Calculated properties

rhombohedral perovskite potassium niobate
functional: r2SCANh
computed band gap: 3.59 eV